* WMoS2Se2 (space group P1), neutral Se vacancy (site 2 of 4), 24-atom cell, from the pure elements: rev-vdW-DF2 (remark: doubtful: it includes the strain energy of another functional's geometry) formation energy 2.8 eV